Calculated properties

a shorted capacitor of wurtzite Al0.67Sc0.33N (0001) between W(110) electrodes, 8 cation planes thick, ordered alloy with zigzag chains of the rarer cation, bcc W strained to fit the film, abrupt single-domain model, with 1 N added for each outermost cation at its top interface, polarized away from the top interface, planes counted from the interface that the polarization points away from by r2SCAN+rVV10 (remark: not checked against measurements; an electrode reconstructed) -> mean cation Bader charge in cation plane 7 2.22 e, mean cation Bader charge in cation plane 8 2.10 e
aqueous cleavage of the Zn-O bond of Zn(OH)(H2O)2-OZn(OH)(H2O)2 (a cluster model of an oxide of In, Ga, Zn or Sn, such as IGZO or ITO) by HO2⁻ (keeping its O-O bond), 3 additional explicit H₂O, etchant at 1 mol L⁻¹, path starting with binding of the new group at the metal center by PBE0-D3(BJ)/SMD//B3LYP-D4 (remark: this method missed its lab check; includes the metal's uptake of water; the metal may hold too few waters; forms with a further bridge, which can be much lower, were left out) -> Gibbs energy of the reactant complex relative to the separated reactants (25 °C) -39.5 kJ/mol
In-Ga-O in the amorphous phase (In:Ga at. ratio 2:1), O atom (bonded to 2 In and 2 Ga at 1.95 to 2.32 Å), quenched sample no. 7, free of defects by r2SCAN with semicore states (remark: such values missed their lab check; a learned potential made the glass) -> quadrupole coupling C_Q of ¹⁷O 3.12 MHz
gaseous TaH3, name: tantalum trihydride by binary-encounter-Bethe (BEB) theory on G0W0 levels//ωB97X-D3(BJ) (remark: not checked against measurements) -> total electron-impact ionization cross section at 8 eV 0.0305 Å², total electron-impact ionization cross section at 10 eV 0.433 Å², total electron-impact ionization cross section at 12 eV 1.10 Å², total electron-impact ionization cross section at 15 eV 2.62 Å², total electron-impact ionization cross section at 20 eV 4.61 Å², total electron-impact ionization cross section at 30 eV 6.65 Å²
coherent, periodic (111) multilayer of perovskite-phase BaTiO<sub>3</sub> and BaZrO<sub>3</sub>, 1 and 1 cation planes in turn, stress-free, space group Fm-3m, pseudocubic axes a ≤ b ≤ c, single domain at 0 K and fixed strain by LDA (remark: the same calculation in r2SCAN+rVV10 missed its lab check) -> permittivity between fields of ±1 MV/cm (normal to the layers) 82.3, polarization induced by 1 MV/cm (normal to the layers) 7.20 μC/cm², energy density stored at 1 MV/cm (normal to the layers) 3.52 J/cm³
short-circuited ZrB<sub>2</sub>(0001)/Al<sub>0.75</sub>Y<sub>0.25</sub>N(0001)/ZrB<sub>2</sub>(0001) capacitor with a wurtzite film and B-terminated electrodes, abrupt-interface single-domain slab with 8 cation planes, minority cations forming ordered zigzag chains, film lattice imposed in plane on AlB<sub>2</sub>-type ZrB<sub>2</sub> by r2SCAN+rVV10 (remark: the same calculation in HSE06 missed its lab check; the electrode is strained by up to 5.6%) -> electron barrier (interface that the polarization points away from) 1.01 eV, electron barrier (interface that the polarization points toward) 2.06 eV, hole barrier (interface that the polarization points away from) 2.27 eV, hole barrier (interface that the polarization points toward) 1.22 eV
Si-Si bond scission by HF(aq) in Si(OH)<sub>3</sub>-Si(SiH<sub>3</sub>)<sub>2</sub>GeH<sub>3</sub> (a molecular model of SiGe), 3 additional explicit H₂O, etchant at 1 mol L⁻¹, associative reaction path by ωB97M-V/SMD//B3LYP-D4 (remark: this method missed its lab check; the change with temperature is unreliable) -> Gibbs energy barrier at 80 °C (largest rise from the reactants or any minimum reached first) 60.1 kJ/mol, log10 of the Eyring rate per bond in s⁻¹ (80 °C, 1 mol/L of etchant) 4.0
Si<sub>3</sub>H<sub>8</sub>(a) → SiH<sub>3</sub>SiH<sub>2</sub>(a) + SiH<sub>3</sub>(a) on Si-terminated NiSi<sub>2</sub>(111) with 1.7 adsorbed PF<sub>3</sub> per nm², surface cell area 1.15 nm² by r2SCAN+rVV10//rev-vdW-DF2 (remark: the same calculation in rev-vdW-DF2 missed its lab check on clean surfaces' barriers; an adsorbed state may be short-lived; only an estimate, as no saddle converged) -> reverse activation barrier from the separately adsorbed products 2.10 eV
pristine TiN(100) after an uptake of 8.4 O atoms nm⁻², recoil ejection of Ti from the surface, outward kick perpendicular to the surface on the Ti atom (1 Ti-N plus 4 Ti-O surface bonds, 0.25 Å below the top atom), 0.71 nm² supercell at 0 K, one trajectory after 19.31 eV recoil by r2SCAN molecular dynamics -> kinetic energy of the Ti along the normal (at 62.88 fs) 2.72 eV, kinetic energy of the Ti along the normal (at 79.63 fs) 2.03 eV, kinetic energy of the Ti along the normal (at 96.47 fs) 1.66 eV, kinetic energy of the Ti along the normal (at 116.12 fs) 1.41 eV
rutile SnO2 in P42/mnm, Ca on Sn's site, charge -1, spin 1/2, about Cs symmetry, nucleus: Sn with 6 O at 1.99 to 2.12 Å, 2.12 Å from the atom with the most spin by r2SCAN on HSE06 geometries -> net spin on the atom (in its Voronoi cell) -0.007 electrons
O interstitial near the SiO<sub>2</sub>/Si<sub>3</sub>N<sub>4</sub> interface, on the amorphous SiO<sub>2</sub> side of interface 1 at 5.8 Å, 1 O + 1 Si neighbours in the 0 state and 2 Si in the -2 state by HSE06 (remark: one site in one model) -> net spin moment (charge state 0) 0.00 μB, length of the O atom's shortest bond, to O (charge state 0) 1.454 Å, intrinsic atomic orbital (IAO) charge of the O atom (charge state 0) -0.49 e
the reaction Al(dmap)I2* → Al(dmap)I* + I* on Al-terminated NiAl(100), dmap: 1-dimethylamino-2-propoxide by rev-vdW-DF2 (remark: this method puts whole depositions too far uphill) -> reaction energy (each species adsorbed separately) -0.29 eV
rhodium silicide (RhSi) in #62, Zn-on-Rh substitution by r2SCAN (remark: not checked against measurements) -> solution energy (against bulk Zn and bulk Rh) 2.06 eV
WCl<sub>2</sub>F<sub>3</sub> + HF → WClF<sub>4</sub> + HCl (gas-phase protonolysis) by ωB97M-V//ωB97X-D3(BJ) (remark: this method missed its lab check on activation energies; the saddle lies below the separated products; strong spin-orbit coupling is left out) -> activation enthalpy at 298 K (from separated reactants, doublet path) -23.7 kJ/mol
the gas-phase abstraction Mo((CH3)3CN)2Cl2 + SiH3 → Mo((CH3)3CN)2Cl + SiH3Cl by transition-state theory with Eckart tunneling on ωB97M-V//ωB97X-D3(BJ) (remark: not checked against measurements; overstated, as the saddle lies below the reactants) -> log10 of the reaction probability per collision (100 °C, high-pressure limit) 0.0, log10 of the reaction probability per collision (200 °C, high-pressure limit) -0.3, log10 of the reaction probability per collision (300 °C, high-pressure limit) -0.9, log10 of the reaction probability per collision (400 °C, high-pressure limit) -1.4
adsorbate-free Ir(111) surface, ordered monolayer of the carboxylic acid C13H10O2 (R-COOH → RCOO* + ½ H2, R = biphenyl-4-yl), Γ = 4.49 molecules nm⁻², 2/cell by r2SCAN+rVV10 on rev-vdW-DF2 geometries (remark: not checked against measurements; a thicker slab probably binds a little more strongly) -> reaction energy per molecule (from the uncoated surface and the gas, negative if favourable) -1.63 eV
MFM capacitor at V = 0 (film: Pca21 Hf<sub>0.5</sub>Zr<sub>0.5</sub>O<sub>2</sub> (001), both electrodes: TiN (111) with Ti termination), 8 cation planes thick, ordered alloy, rock-salt TiN strained to fit the film, abrupt single-domain model, polarization counted from cubic fluorite, polarized from bottom to top, with one added H atom between cation planes 7 and 8 from the bottom, one per 79 Å², neutral cell by RPBE on r2SCAN+rVV10 geometries (remark: not checked against measurements; the film became distorted at an interface) -> formation energy of the added H (relative to H2 at 0 K, uncorrected) 0.33 eV
antimonselite (antimony triselenide), Bi-on-Sb substitution, Wyckoff 4c, CN = 6 (Se), d<sub>avg</sub> = 2.95 Å by r2SCAN+rVV10 -> Bader charge of the Bi atom (defect charge +2) 1.18 e, Bader charge of the Bi atom (defect charge 0) 1.12 e
tetragonal PbTiO<sub>3</sub>(001) thin film (space group P4mm) with chromium (001) top and bottom electrodes shorted together, 16 cation planes thick, ending in TiO2 below and PbO above, bcc Cr strained to fit the film, abrupt single-domain model, polarized toward the top interface by spin-polarized r2SCAN+rVV10 on geometries relaxed without spin (remark: the same calculation in HSE06 missed its lab check; carriers spilled into the film in r2SCAN+rVV10, so barriers and fields reflect a pinned band edge, not the interface) -> electron barrier (interface that the polarization points away from) 0.39 eV, electron barrier (interface that the polarization points toward) -0.16 eV, hole barrier (interface that the polarization points away from) 1.64 eV, hole barrier (interface that the polarization points toward) 2.19 eV
tin(IV) sulfide (SnS<sub>2</sub>) in #164, 1T polytype, uniaxial tension along [2-1-10], all other stress components relaxed by r2SCAN+rVV10 (remark: past the first instability in r2SCAN+rVV10) -> transverse strain (along [01-10], at 32.5% tensile strain) -6.5 %, transverse strain (along [01-10], at 35% tensile strain) -6.7 %
amorphous Ga2O3, O atom (bonded to 3 Ga at 1.85 to 2.02 Å), defect-free, quenched sample 5 by LAK on r2SCAN geometries (remark: such values missed their lab check; a learned potential made the glass) -> quadrupole coupling C_Q of ¹⁷O 5.76 MHz
amorphous 1:2:1 indium-gallium-zinc oxide, In atom (bonded to 6 O; 3.60 Å from the defect) at interstitial H (charge -1; as H on metal; nearest metals In at 1.7 Å, Ga at 2.5 Å, Ga at 3.1 Å, Ga at 3.1 Å and In at 3.2 Å) by LAK on r2SCAN geometries (remark: such values missed their lab check, which had only other elements; a learned potential made the glass; usually not the lowest form at this charge) -> quadrupole coupling C_Q of ¹¹⁵In 241 MHz
indium gallium zinc oxide (ZnInGaO<sub>4</sub>) in #160, B at an interstitial site, ordered structure, charge state +3, phonon-carrier scattering neglected, directionally averaged by PBEsol (partly with r2SCAN force constants) + T-matrix and Boltzmann transport (remark: the same calculation in r2SCAN missed its lab check on dopants that give free carriers; the defect's scattering is probably a little low; rough, as it's largely extrapolated to long waves; the real, disordered material conducts heat much less well) -> lattice thermal conductivity at 300 K (1e21 defects/cm³) 5.37 W/(m K)
bare Ru(0001), band of the antisymmetric W-C stretch of C bonded to O and W (one mode per cell) at the reacting site after the step W(CO)6 → W(CO)5* + CO*, 1.0 nm² cell by PBEsol (remark: such values missed their lab check in r2SCAN+rVV10; the product may have lower forms) -> harmonic wavenumber 420 cm-1
rutile titania in #136, Fe-on-Ti substitution, N↑ − N↓ equivalent to 3 μB at q = +1 and 4 μB at q = 0 by HISS (remark: one charge is never the lowest (negative U); the spin is unsure; depends on the cell's size; the host also self-traps holes; such values missed their lab check) -> vertical photoionization energy (hole release from charge +1) 1.82 eV
aqueous cleavage of the Si-Si bond of Si(NH<sub>2</sub>)<sub>3</sub>-SiH<sub>3</sub> (a cluster model of silicon-rich nitride) by HF<sub>2</sub>⁻, 3 additional explicit H₂O, etchant at 1 mol L⁻¹, associative reaction path by PBE0-D3(BJ)/SMD//B3LYP-D4 (remark: this method missed its lab check; probably overstates the barrier, as another protonated group would leave first; a lower path may exist) -> Gibbs energy barrier at 25 °C (largest rise from the reactants or any minimum reached first) 69.4 kJ/mol, log10 of the Eyring rate per bond in s⁻¹ (25 °C, 1 mol/L of etchant) 0.6
hydroxylated bixbyite In2O3(111), with 3.4 bridging OH per nm², reaction O-InCl2* + H2O → O-InCl(OH)* + HCl (co-reactant's ligand exchange; following O-H* + InCl3 → O-InCl2* + HCl; the grafted In is bonded to one O and one OH of the surface), 1.78 nm² cell by transition-state theory on ωB97M-V//r2SCAN+rVV10 (remark: r2SCAN+rVV10 missed its lab check on barriers; a higher saddle may lie on the way; the products lie above the transition state; the saddle may be that of another motion) -> log10 of the rate of crossing the barrier in s⁻¹ (from the gas at 1 Torr, per free site, 200 °C) -3.2, log10 of the rate of crossing the barrier in s⁻¹ (from the gas at 1 Torr, per free site, 300 °C) -2.1, log10 of the rate of crossing the barrier in s⁻¹ (from the gas at 1 Torr, per free site, 400 °C) -1.2, log10 of the rate constant of crossing the barrier in s⁻¹ (from the adsorbed state, 100 °C) -7.6, log10 of the rate constant of crossing the barrier in s⁻¹ (from the adsorbed state, 200 °C) -2.9, log10 of the rate constant of crossing the barrier in s⁻¹ (from the adsorbed state, 300 °C) 0.2
bare Mo(110), band of the C-C stretch of C bonded to three C and Ru (mixed with the antisymmetric deformation of CH3 bonded to C; one mode per cell) at the reacting site after the step Ru(dmbd)(CO)3 → Ru(dmbd)(CO)2* + CO* (dmbd = 2,3-dimethylbutadiene), 1.1 nm² cell by r2SCAN+rVV10 (remark: the product may have lower forms) -> mean length of the stretching bonds 1.434 Å, Cartesian force constant between the bond's two atoms (along the bond) 25.7 eV/Å², share of the named motion in the band 38 %
SiH2Cl adsorbed on Si-terminated NbSi2(10-12) precovered with 7.8 CH3O per nm², 1.53 nm² cell by RPBE//rev-vdW-DF2 (remark: the same calculation in rev-vdW-DF2 missed its lab check on clean surfaces; the surface itself rearranges) -> formation energy (against SiH4(g), HCl(g) and H2(g)) 0.42 eV, change in adsorption energy from the clean surface (positive if weaker) 1.44 eV
V_O near the a-Al<sub>2</sub>O<sub>3</sub>/β-Ga<sub>2</sub>O<sub>3</sub>(-201) interface, a-Al<sub>2</sub>O<sub>3</sub> side, 3.1 Å from interface 1, site with 3 Al nearest neighbors by HSE06 (remark: one site in one model; one charge is only metastable; this method missed its lab check) -> transition level above valence band of β-Ga2O3 (+1/0) 4.30 eV, transition level below conduction band of β-Ga2O3 (+1/0) -0.10 eV, transition level above valence band of amorphous Al2O3 (+1/0) 3.62 eV, transition level below conduction band of amorphous Al2O3 (+1/0) 1.82 eV
2H-molybdenum ditelluride in #194, Zn-on-Mo substitution by r2SCAN+rVV10 -> Bader charge of the Zn atom (defect charge +2) 0.46 e, Bader charge of the Zn atom (defect charge -2) 0.43 e
rhombohedral BTO in #160, W-on-Ti substitution, chemical potentials referenced to the elemental phases by rev-vdW-DF2 with HSE06 band edges (remark: not checked against measurements) -> formation energy with Fermi level in mid gap 1.22 eV, most stable charge with Fermi level in mid gap 2 e